DFT results

PBEsol predicts that In5Ir2 (C2/c) has a theoretical E_gap of 0.00 eV.
Measurements on unstrained SiC (3C, F-43m) find a smallest direct gap of 6.0 eV (298 K). DD-r2SCANH predicts that 4H-SiC (P63mc) (+4.5% shear strain between [1-100] and [11-20]) has a theoretical direct band gap of 4.477 eV.